Simulation summary

monoclinic Ag<sub>2</sub>Mn<sub>2</sub>S<sub>6</sub>Ta (C2/m) | DFT-r2SCAN | electric field gradient V<sub>zz</sub> at Ag -2.34 ×10²¹ V/m² | Ag-site field-gradient asymmetry parameter 0.24 | electric field gradient V<sub>zz</sub> at Mn 0.34 ×10²¹ V/m² | Mn-site field-gradient asymmetry parameter 0.79 | Mn quadrupolar coupling constant C<sub>Q</sub> (absolute value) 2.68 MHz | maximum manganese nuclear quadrupole resonance (NQR) frequency 0.734 MHz
hexagonal AlC<sub>3</sub>Ta<sub>4</sub> (P6<sub>3</sub>/mmc) | DFT-r2SCAN | electric field gradient V<sub>zz</sub> at Al -3.89 ×10²¹ V/m² | Al-site field-gradient asymmetry parameter 0.00 | Al quadrupolar coupling constant C<sub>Q</sub> (absolute value) 13.8 MHz | maximum aluminum nuclear quadrupole resonance (NQR) frequency 4.13 MHz
monoclinic As<sub>2</sub>FrO<sub>8</sub>Ta (C2/m) | DFT-r2SCAN | electric field gradient V<sub>zz</sub> at As -12.5 ×10²¹ V/m² | As-site field-gradient asymmetry parameter 0.14 | As quadrupolar coupling constant C<sub>Q</sub> (absolute value) 93.8 MHz | maximum arsenic nuclear quadrupole resonance (NQR) frequency 47.1 MHz
monoclinic F<sub>6</sub>Mn<sub>2</sub>Sn (C2/m) | r2SCAN+U | electric field gradient V<sub>zz</sub> at Mn -1.58 ×10²¹ V/m² | Mn-site field-gradient asymmetry parameter 0.75 | Mn quadrupolar coupling constant C<sub>Q</sub> (absolute value) 12.6 MHz | maximum manganese nuclear quadrupole resonance (NQR) frequency 3.47 MHz | electric field gradient V<sub>zz</sub> at Sn 6.29 ×10²¹ V/m² | Sn-site field-gradient asymmetry parameter 0.38
monoclinic CuTe<sub>3</sub>TiTl (P2<sub>1</sub>/m) | r2SCAN+rVV10 | electric field gradient V<sub>zz</sub> at Ti -2.19 ×10²¹ V/m² | Ti-site field-gradient asymmetry parameter 0.18 | Ti quadrupolar coupling constant C<sub>Q</sub> (absolute value) 13.1 MHz | maximum titanium nuclear quadrupole resonance (NQR) frequency 2.80 MHz
orthorhombic O<sub>4</sub>Sc<sub>2</sub>Y (Cmcm) | DFT-r2SCAN | electric field gradient V<sub>zz</sub> at Y 10.2 ×10²¹ V/m² | Y-site field-gradient asymmetry parameter 0.96 | electric field gradient V<sub>zz</sub> at Sc -1.47 ×10²¹ V/m² | Sc-site field-gradient asymmetry parameter 0.34 | Sc quadrupolar coupling constant C<sub>Q</sub> (absolute value) 7.82 MHz | maximum scandium nuclear quadrupole resonance (NQR) frequency 1.66 MHz
LiTlBiCl5 (C2/c) | r2SCAN+rVV10 | electric field gradient V<sub>zz</sub> at Bi 11.5 ×10²¹ V/m² | Bi-site field-gradient asymmetry parameter 0.23 | Bi quadrupolar coupling constant C<sub>Q</sub> (absolute value) 117 MHz | maximum bismuth nuclear quadrupole resonance (NQR) frequency 19.4 MHz
tetragonal AuLa<sub>5</sub>Si<sub>2</sub> (I4/mcm) | DFT-r2SCAN | electric field gradient V<sub>zz</sub> at Si 2.19 ×10²¹ V/m² | Si-site field-gradient asymmetry parameter 0.50
tetragonal Ba<sub>2</sub>Bi<sub>2</sub>Ca<sub>2</sub>Se (I4/mmm) | r2SCAN+rVV10 | electric field gradient V<sub>zz</sub> at Ba -8.55 ×10²¹ V/m² | Ba-site field-gradient asymmetry parameter 0.00 | Ba quadrupolar coupling constant C<sub>Q</sub> (absolute value) 48.8 MHz | maximum barium nuclear quadrupole resonance (NQR) frequency 24.4 MHz | electric field gradient V<sub>zz</sub> at Ca -4.90 ×10²¹ V/m² | Ca-site field-gradient asymmetry parameter 0.14
orthorhombic CaMg<sub>2</sub>Ni (Cmcm) | DFT-r2SCAN | electric field gradient V<sub>zz</sub> at Ca 2.26 ×10²¹ V/m² | Ca-site field-gradient asymmetry parameter 0.59 | Ca quadrupolar coupling constant C<sub>Q</sub> (absolute value) 2.22 MHz | maximum calcium nuclear quadrupole resonance (NQR) frequency 0.459 MHz | electric field gradient V<sub>zz</sub> at Mg 0.97 ×10²¹ V/m² | Mg-site field-gradient asymmetry parameter 1
tetragonal Cd<sub>2</sub>La<sub>2</sub>O<sub>2</sub>PSb (P4mm) | DFT-r2SCAN | electric field gradient V<sub>zz</sub> at Cd -2.04 ×10²¹ V/m² | Cd-site field-gradient asymmetry parameter 0.83 | electric field gradient V<sub>zz</sub> at Sb 14.8 ×10²¹ V/m² | Sb-site field-gradient asymmetry parameter 0.00 | Sb quadrupolar coupling constant C<sub>Q</sub> (absolute value) 194 MHz | maximum antimony nuclear quadrupole resonance (NQR) frequency 58.1 MHz
orthorhombic AlTi<sub>2</sub> (Pnma) | DFT-r2SCAN | electric field gradient V<sub>zz</sub> at Al 1.71 ×10²¹ V/m² | Al-site field-gradient asymmetry parameter 0.96 | Al quadrupolar coupling constant C<sub>Q</sub> (absolute value) 6.06 MHz | maximum aluminum nuclear quadrupole resonance (NQR) frequency 1.61 MHz
SnAs3 (Pmm2) | DFT-r2SCAN | electric field gradient V<sub>zz</sub> at Sn 6.45 ×10²¹ V/m² | Sn-site field-gradient asymmetry parameter 0.05
TlAg3Cl2F6 (C2/m) | DFT-r2SCAN | electric field gradient V<sub>zz</sub> at Tl 20.4 ×10²¹ V/m² | Tl-site field-gradient asymmetry parameter 0.10 | electric field gradient V<sub>zz</sub> at Cl -17.3 ×10²¹ V/m² | Cl-site field-gradient asymmetry parameter 0.64 | Cl quadrupolar coupling constant C<sub>Q</sub> (absolute value) 34.3 MHz | maximum chlorine nuclear quadrupole resonance (NQR) frequency 18.3 MHz
orthorhombic Ag<sub>2</sub>Cs<sub>2</sub>Te<sub>4</sub>V (C222) | r2SCAN+rVV10 | electric field gradient V<sub>zz</sub> at Cs -3.92 ×10²¹ V/m² | Cs-site field-gradient asymmetry parameter 0.62 | Cs quadrupolar coupling constant C<sub>Q</sub> (absolute value) 0.325 MHz | maximum cesium nuclear quadrupole resonance (NQR) frequency 0.067 MHz | electric field gradient V<sub>zz</sub> at V 3.79 ×10²¹ V/m² | V-site field-gradient asymmetry parameter 0.07
Ag3TeF7 (Cmc21) | DFT-r2SCAN | electric field gradient V<sub>zz</sub> at Te -31.1 ×10²¹ V/m² | Te-site field-gradient asymmetry parameter 0.13
Ag5Cu3F12 (P-62m) | r2SCAN+U | electric field gradient V<sub>zz</sub> at Cu 25.9 ×10²¹ V/m² | Cu-site field-gradient asymmetry parameter 0.22 | Cu quadrupolar coupling constant C<sub>Q</sub> (absolute value) 138 MHz | maximum copper nuclear quadrupole resonance (NQR) frequency 69.5 MHz
tetragonal HfNiO<sub>6</sub>Pt (P4<sub>2</sub>nm) | r2SCAN+U | electric field gradient V<sub>zz</sub> at Ni -2.71 ×10²¹ V/m² | Ni-site field-gradient asymmetry parameter 0.19 | Ni quadrupolar coupling constant C<sub>Q</sub> (absolute value) 10.6 MHz | maximum nickel nuclear quadrupole resonance (NQR) frequency 5.34 MHz | electric field gradient V<sub>zz</sub> at Hf 16.5 ×10²¹ V/m² | Hf-site field-gradient asymmetry parameter 0.31
hexagonal PdSnTm (P-62m) | DFT-r2SCAN | electric field gradient V<sub>zz</sub> at Sn 8.78 ×10²¹ V/m² | Sn-site field-gradient asymmetry parameter 0.70
sulvanite-type copper tantalum sulfide | DFT-r2SCAN | electric field gradient V<sub>zz</sub> at Cu -1.37 ×10²¹ V/m² | Cu-site field-gradient asymmetry parameter 0.00 | Cu quadrupolar coupling constant C<sub>Q</sub> (absolute value) 7.30 MHz | maximum copper nuclear quadrupole resonance (NQR) frequency 3.65 MHz | electric field gradient V<sub>zz</sub> at Ta 0.00 ×10²¹ V/m² | electric field gradient V<sub>zz</sub> at S -4.39 ×10²¹ V/m²
orthorhombic Ni<sub>3</sub>Rh<sub>2</sub> (Immm) | DFT-r2SCAN | electric field gradient V<sub>zz</sub> at Rh 0.76 ×10²¹ V/m² | Rh-site field-gradient asymmetry parameter 0.39
Ta2MnNi9 (P4/mmm) | DFT-r2SCAN | electric field gradient V<sub>zz</sub> at Ta 1.04 ×10²¹ V/m² | Ta-site field-gradient asymmetry parameter 0.00 | Ta quadrupolar coupling constant C<sub>Q</sub> (absolute value) 79.6 MHz | maximum tantalum nuclear quadrupole resonance (NQR) frequency 17.1 MHz | electric field gradient V<sub>zz</sub> at Mn 0.32 ×10²¹ V/m² | Mn-site field-gradient asymmetry parameter 0.00
monoclinic Co<sub>3</sub>InSn<sub>5</sub> (C2/m) | DFT-r2SCAN | electric field gradient V<sub>zz</sub> at In -26.4 ×10²¹ V/m² | In-site field-gradient asymmetry parameter 0.86 | In quadrupolar coupling constant C<sub>Q</sub> (absolute value) 493 MHz | maximum indium nuclear quadrupole resonance (NQR) frequency 77.1 MHz
rhombohedral AgBi<sub>2</sub>Cs<sub>5</sub> (R-3m) | r2SCAN+rVV10 | electric field gradient V<sub>zz</sub> at Ag -19.3 ×10²¹ V/m² | Ag-site field-gradient asymmetry parameter 0.00 | electric field gradient V<sub>zz</sub> at Bi 20.6 ×10²¹ V/m² | Bi-site field-gradient asymmetry parameter 0.00 | Bi quadrupolar coupling constant C<sub>Q</sub> (absolute value) 210 MHz | maximum bismuth nuclear quadrupole resonance (NQR) frequency 35.0 MHz
monoclinic AuCa<sub>3</sub>Pd (P2<sub>1</sub>/c) | DFT-r2SCAN | electric field gradient V<sub>zz</sub> at Pd 5.65 ×10²¹ V/m² | Pd-site field-gradient asymmetry parameter 0.92 | Pd quadrupolar coupling constant C<sub>Q</sub> (absolute value) 90.1 MHz | maximum palladium nuclear quadrupole resonance (NQR) frequency 24.2 MHz
La4Rh2Pd (I-42d) | DFT-r2SCAN | electric field gradient V<sub>zz</sub> at Pd -11.9 ×10²¹ V/m² | Pd-site field-gradient asymmetry parameter 0.00 | Pd quadrupolar coupling constant C<sub>Q</sub> (absolute value) 191 MHz | maximum palladium nuclear quadrupole resonance (NQR) frequency 57.2 MHz
tetragonal As<sub>2</sub>Bi<sub>2</sub>MnNi<sub>7</sub> (I4/mmm) | DFT-r2SCAN | electric field gradient V<sub>zz</sub> at Mn -0.77 ×10²¹ V/m² | Mn-site field-gradient asymmetry parameter 0.00 | Mn quadrupolar coupling constant C<sub>Q</sub> (absolute value) 6.12 MHz | maximum manganese nuclear quadrupole resonance (NQR) frequency 1.84 MHz | electric field gradient V<sub>zz</sub> at Bi 20.7 ×10²¹ V/m² | Bi-site field-gradient asymmetry parameter 0.00
hexagonal NiSn<sub>2</sub>Zr<sub>6</sub> (P-62m) | DFT-r2SCAN | electric field gradient V<sub>zz</sub> at Ni 8.64 ×10²¹ V/m² | Ni-site field-gradient asymmetry parameter 0.00 | Ni quadrupolar coupling constant C<sub>Q</sub> (absolute value) 33.8 MHz | maximum nickel nuclear quadrupole resonance (NQR) frequency 16.9 MHz | electric field gradient V<sub>zz</sub> at Sn 13.7 ×10²¹ V/m² | Sn-site field-gradient asymmetry parameter 0.00
orthorhombic AsSr (Immm) | r2SCAN+rVV10 | electric field gradient V<sub>zz</sub> at Sr -3.88 ×10²¹ V/m² | Sr-site field-gradient asymmetry parameter 0.05 | Sr quadrupolar coupling constant C<sub>Q</sub> (absolute value) 28.6 MHz | maximum strontium nuclear quadrupole resonance (NQR) frequency 4.76 MHz | electric field gradient V<sub>zz</sub> at As 31.1 ×10²¹ V/m² | As-site field-gradient asymmetry parameter 0.06
monoclinic MgN<sub>6</sub>Zr<sub>5</sub> (C2/m) | DFT-r2SCAN | electric field gradient V<sub>zz</sub> at Mg -0.15 ×10²¹ V/m² | Mg-site field-gradient asymmetry parameter 0.25 | Mg quadrupolar coupling constant C<sub>Q</sub> (absolute value) 0.719 MHz | maximum magnesium nuclear quadrupole resonance (NQR) frequency 0.213 MHz
tetragonal Al<sub>2</sub>MnTi<sub>5</sub> (I4/mmm) | DFT-r2SCAN | electric field gradient V<sub>zz</sub> at Mn 4.36 ×10²¹ V/m² | Mn-site field-gradient asymmetry parameter 0.00 | Mn quadrupolar coupling constant C<sub>Q</sub> (absolute value) 34.8 MHz | maximum manganese nuclear quadrupole resonance (NQR) frequency 10.4 MHz | electric field gradient V<sub>zz</sub> at Al -0.89 ×10²¹ V/m² | Al-site field-gradient asymmetry parameter 0.00
triclinic C<sub>6</sub>H<sub>14</sub>MgN<sub>8</sub>O<sub>14</sub> (P-1) | r2SCAN+rVV10 | electric field gradient V<sub>zz</sub> at Mg -0.48 ×10²¹ V/m² | Mg-site field-gradient asymmetry parameter 0.40 | Mg quadrupolar coupling constant C<sub>Q</sub> (absolute value) 2.30 MHz | maximum magnesium nuclear quadrupole resonance (NQR) frequency 0.670 MHz